crystal & space group & system & functional & remark & result \\
\hline
cubic zirconium vanadate & Pa-3 & Ga substituting for Zr, 1 of 4 replaced & N12-SX & - & net spin moment of the cell 1 μB; largest spin moment on one atom 0.106 μB \\
monoclinic Pd$_2$S$_4$U & C2/c & $\mathrm{P_{S}}$ defect, 1 of 16 replaced & BEEF-vdW & - & net spin moment of the cell 7 μB; largest spin moment on one atom 2.064 μB \\
NiK$_{3}$O$_{2}$ & P4$_{1}$2$_{1}$2 & neutral Ni vacancy defect, 24-site supercell & HSE06 hybrid DFT & - & net spin moment of the cell 4 μB \\
2H-gallium(II) sulfide & - & Ru substituting for Ga, 1 of 16 replaced & MS-B86bl & doubtful: the moment doesn't fit the electron count, so bands are partly filled on this k-mesh & net spin moment of the cell 0.875 μB; largest spin moment on one atom 0.492 μB \\
ordered Cs$_{1.5}$Na$_{1.5}$As & R-3m & neutral Na vacancy defect, 32-site supercell & r2SCAN meta-GGA & - & net spin moment of the cell 1 μB; largest spin moment on one atom 0.275 μB \\
tetragonal SrHfO3 & I4/mcm & Ag substituting for Sr, 1 in 6 & r2SCAN+D3(BJ)-ATM & - & net spin moment of the cell 1 μB; largest spin moment on one atom 0.164 μB \\
KCsS & P4/nmm & neutral Cs vacancy defect, 24-site supercell & DFT (PBEsol) & doubtful: the moment doesn't fit the electron count, so bands are partly filled on this k-mesh & net spin moment of the cell 0.795 μB; largest spin moment on one atom 0.109 μB \\
K2Ti2O5 & C2/m & P substituting for O (next to 1 Ti), 1 in 20 & BEEF-vdW & - & net spin moment of the cell 1.001 μB; largest spin moment on one atom 0.353 μB \\
L12 FePd3 & Pm-3m & Rh substituting for Fe, 1 in 8 & HSE12s & doubtful & net spin moment of the cell 34.68 μB \\
MgNa$_{2}$H$_{4}$Se$_{2}$O$_{10}$ & P-1 & Pb substituting for Na, 1 of 4 replaced & DFT (PBEsol) & - & net spin moment of the cell 1 μB; largest spin moment on one atom 0.355 μB \\
PdSnF6 & R-3 & V substituting for Sn, 1 in 4 & r2SCAN meta-GGA & doubtful: the cells may be in different spin or electronic states, so their differences needn't come from the stated change & net spin moment of the cell 3 μB \\
Zn$_{4}$Cd$_{2}$MgS$_{7}$ & Cm & neutral Cd vacancy defect (site 1 of 2), 28-site supercell & DFT (PBEsol) & doubtful & net spin moment of the cell 0.476 μB; largest spin moment on one atom 0.071 μB \\
CuK$_{4}$CsO$_{2}$Se & P4/mmm & F substituting for O, 1 of 8 replaced & r2SCAN+D3(BJ) & - & net spin moment of the cell 1 μB; largest spin moment on one atom 0.099 μB \\
VTe$_{4}$ & - & Sn substituting for vanadium in a sheet, 1 of 4 replaced & DFT-LDA & doubtful: the moment doesn't fit the electron count, so bands are partly filled on this k-mesh & net spin moment of the cell 2.604 μB; largest spin moment on one atom 1.897 μB \\
SnSr$_{2}$I$_{6}$ & R-3m & neutral H in an interstitial position, 36-site supercell & rVV10 & - & net spin moment of the cell 1 μB; largest spin moment on one atom 0.412 μB \\
Al2TaNbO8 & Cm & neutral Al vacancy (site 1 of 2), 36-atom cell & r2SCAN meta-GGA & - & net spin moment of the cell 3 μB; largest spin moment on one atom 0.666 μB \\
scheelite-type strontium molybdate & - & Cd substituting for Mo, 1 of 4 replaced & HLE17 & - & net spin moment of the cell 4 μB; largest spin moment on one atom 0.775 μB \\
SnSb2Te4 & R-3m & Re substituting for Sn, 1 in 4 & DFT (PBEsol) & - & net spin moment of the cell 1 μB; largest spin moment on one atom 0.700 μB \\
n = 2 Ruddlesden–Popper Ti$_{2}$Sr$_{3}$O$_{7}$ & - & Ir substituting for Sr (9-fold site), 1 of 12 replaced & mBEEF & - & net spin moment of the cell 0.999 μB; largest spin moment on one atom 0.702 μB \\
PdIrBaO$_{6}$ & P312 & neutral H in an interstitial position, 27-site supercell & r2SCAN meta-GGA & - & net spin moment of the cell 7.997 μB; largest spin moment on one atom 1.202 μB \\
ScSr$_{2}$O$_{3}$Cl & P4/nmm & neutral Cl vacancy defect, 28-site supercell & DD-RSH-CAM & - & net spin moment of the cell 1 μB; largest spin moment on one atom 0.039 μB \\
CdBa$_{2}$PoO$_{6}$ & Fm-3m & As substituting for Po, 1 of 4 replaced & r2SCAN meta-GGA & - & net spin moment of the cell 1 μB; largest spin moment on one atom 0.155 μB \\
palladium sulfate & C2/c & P substituting for O (site 2 of 2), 1 of 32 replaced & r2SCAN meta-GGA & - & net spin moment of the cell 1 μB; largest spin moment on one atom 0.322 μB \\
Al$_{5}$InAs$_{3}$Sb$_{3}$ & P3m1 & neutral Al-on-Sb antisite defect (site 3 of 3), 36-site supercell & vdW-DF-cx & doubtful: the moment doesn't fit the electron count, so bands are partly filled on this k-mesh & net spin moment of the cell 0.667 μB; largest spin moment on one atom 0.190 μB \\
MgSr$_{2}$PoO$_{6}$ & C2/m & Br substituting for Po, 1 of 4 replaced & vdW-DF2 & - & net spin moment of the cell 0.927 μB; largest spin moment on one atom 0.107 μB \\
Al$_{4}$Ga$_{3}$P$_{4}$As$_{3}$ & R3m & S substituting for P (site 2 of 4), 1 of 12 replaced & DFT (PBEsol) & doubtful & net spin moment of the cell 0.341 μB; largest spin moment on one atom 0.019 μB \\
scheelite-type hafnium germanate & - & Cu substituting for Hf, 1 of 8 replaced & mBJ & - & net spin moment of the cell 3 μB; largest spin moment on one atom 1.122 μB \\
Fr2AgF6 & Fm-3m & neutral Cu interstitial, 36-atom cell & HSE06 hybrid DFT & doubtful: the cells may be in different spin or electronic states, so their differences needn't come from the stated change & net spin moment of the cell 2.999 μB \\
ordered GeS$_{1.5}$Se$_{0.5}$ & Cm & As substituting for Se, 1 of 6 replaced & PBEsol+D3(BJ) & - & net spin moment of the cell 1 μB; largest spin moment on one atom 0.706 μB \\
Ga$_{3}$CuAs$_{2}$Se$_{2}$ & P-4m2 & Co substituting for Cu, 1 of 4 replaced & DFT (PBEsol) & - & net spin moment of the cell 2.075 μB; largest spin moment on one atom 1.736 μB \\
2H-silver nickelate & P6$_{3}$/mmc & neutral O vacancy defect, 32-site supercell & r2SCAN meta-GGA & - & net spin moment of the cell 8 μB \\
Hg2Zn3S3Se2 & R3m & neutral Zn interstitial, 40-atom cell & DFT (PBEsol) & doubtful & net spin moment of the cell 0.163 μB; largest spin moment on one atom 0.034 μB \\